{"compound": "Si₂H₆ on the 2×1 reconstructed Si(100) surface terminated by one Cl per dimer atom", "system": "associative (non-dissociative) adsorption at 0.85 nm⁻²", "method": "r2SCAN+rVV10", "remark": "at best metastable, as a reacted form is lower in r2SCAN+rVV10", "E_vac(after adsorption) − E_vac(before adsorption) [eV]": 0.05}